Simulation summary

Calculations on Br₈CrGe₂Tl (No. 147) with r²SCAN+U+rVV10 yield a saturation magnetisation μ_0M_s of 0.10 T.
With r²SCAN+U, we obtain for Fe₅NiO₈ (No. 12) a saturation magnetisation μ_0M_s of 0.47 T.